Computed values

amorphous multicomponent oxide with In, Ga and Zn cations in a mole ratio of 1:3:6, O atom (bonded to 1 In and 3 Zn at 1.98 to 2.09 Å), defect-free, quenched sample 8
functional: HSE06 on r2SCAN geometries
remark: such values missed their lab check; a learned potential made the glass
¹⁷O NMR quadrupolar coupling parameter C_Q: 1.44 MHz